Q: What does r2SCAN meta-GGA give for Mo5Sb4 (space group I4/m)?
A: The density is 9.000 g/cm³, the mean distance to the nearest neighbour is 2.703 Å, the lattice constant a is 10.16 Å, the lattice constant c is 3.457 Å and the mean distance from the Mo site to its first shell of neighbours is 2.874 Å.

As measured, CoSe (P63/mmc) has a density of 7.65 g/cm³ (288 to 298 K).
Q: What does r2SCAN meta-GGA give for CoSe (space group P4_2/mmc)?
A: The density is 6.652 g/cm³, the mean distance to the nearest neighbour is 2.301 Å, the lattice constant a is 3.250 Å, the lattice constant c is 6.518 Å and the mean distance from the Se site to its 4 nearest neighbours is 2.301 Å.

Q: What does r2SCAN meta-GGA give for pyrite-type GeN2 (biaxial ε_∥ = +0.5%, (001) plane)?
A: The density is 6.459 g/cm³, the mean distance to the nearest neighbour is 1.641 Å, the shortest distance from N to its first shell of neighbours is 1.458 Å, the longest distance from N to its first shell of neighbours is 1.458 Å and the strain normal to the (001) plane is -0.229 %.

Q: What does r2SCAN meta-GGA give for PbZnSe2 (space group C2/m)?
A: The density is 7.305 g/cm³, the mean distance to the nearest neighbour is 2.735 Å, the lattice constant a is 13.31 Å, the lattice constant b is 4.007 Å, the lattice constant c is 7.449 Å and the β of the conventional cell is 99.82 °.

Task: estimate the r2SCAN meta-GGA result for Nb2Co3Al3 (space group P4mm).
Answer: density 6.756 g/cm³, mean distance to the nearest neighbour 2.557 Å, lattice constant a 3.814 Å, lattice constant c 7.494 Å and mean distance from the Nb site to its 12 nearest neighbours 2.688 Å

Task: estimate the DFT (PBEsol) result for UAuCu4 (space group F-43m) (+0.8% uniaxial strain along [001]) (remark: not the ground state; doubtful: the run may have ended in a false, metastable or unconverged electronic or spin state).
Answer: density 13.26 g/cm³, mean distance to the nearest neighbour 2.601 Å, shortest distance from U to its first shell of neighbours 2.904 Å, longest distance from U to its first shell of neighbours 3.038 Å and mean transverse strain -0.415 %

Experimentally, PuAl3 (Pm-3m) has a density of 6.862 g/cm³ (cubic, form stable above 1483 K, X-ray density) and a = 4.262 Å (Cu3Au type).
Q: What does DFT (PBEsol) give for PuAl3 (space group Pm-3m) (remark: not the ground state)?
A: The density is 7.197 g/cm³, the mean distance to the nearest neighbour is 2.982 Å, the lattice constant a is 4.217 Å and the mean distance from the Al site to its 12 nearest neighbours is 2.982 Å.

Task: estimate the r2SCAN meta-GGA result for Ta5Fe (space group Cmmm).
Answer: density 15.73 g/cm³, mean distance to the nearest neighbour 2.722 Å, lattice constant a 4.647 Å, lattice constant b 13.43 Å, lattice constant c 3.248 Å and mean distance from the Fe site to its 8 nearest neighbours 2.751 Å

Task: estimate the r2SCAN meta-GGA result for Cu4GeTe5 (space group R-3m).
Answer: density 7.482 g/cm³, mean distance to the nearest neighbour 2.751 Å, lattice constant a 3.947 Å, lattice constant c 47.60 Å and mean distance from the Cu site to its 6 nearest neighbours 2.749 Å

Q: What does DFT (PBEsol) give for NaTbO2 (space group Imma)?
A: The density is 6.643 g/cm³, the mean distance to the nearest neighbour is 2.303 Å, the lattice constant a is 6.687 Å, the lattice constant b is 9.650 Å and the lattice constant c is 6.629 Å.

Task: estimate the r2SCAN meta-GGA result for Sr2Ga2Se5 (space group Ima2).
Answer: density 4.775 g/cm³, mean distance to the nearest neighbour 2.557 Å, lattice constant a 17.67 Å, lattice constant b 7.786 Å, lattice constant c 7.174 Å and mean distance from the Ga site to its first shell of neighbours 2.583 Å

Task: estimate the r²SCAN+D3(BJ) result for RuCl2F6 (space group R-3).
Answer: density 3.299 g/cm³ and mean distance to the nearest neighbour 1.870 Å

Task: estimate the r2SCAN meta-GGA result for TaNb2CN2 (space group P3m1).
Answer: density 10.19 g/cm³, mean distance to the nearest neighbour 2.226 Å, lattice constant a 2.983 Å, lattice constant c 8.603 Å and mean distance from the Nb site to its 6 nearest neighbours 2.239 Å

Task: estimate the HSE06 hybrid DFT result for InNbO4 (space group P-1).
Answer: density 6.543 g/cm³, mean distance to the nearest neighbour 1.972 Å, lattice constant a 7.016 Å, lattice constant b 7.101 Å and lattice constant c 7.212 Å

Q: What does r2SCAN meta-GGA give for CaYCo (space group Cmcm) (ferromagnetic (001) sheets with alternating magnetization)?
A: The density is 3.730 g/cm³ and the mean distance to the nearest neighbour is 2.910 Å.

Task: estimate the r2SCAN meta-GGA result for Sc2MnCo3 (space group P-3m1).
Answer: density 6.355 g/cm³, mean distance to the nearest neighbour 2.560 Å, lattice constant a 4.291 Å, lattice constant c 5.270 Å and mean distance from the Co site to its first shell of neighbours 2.763 Å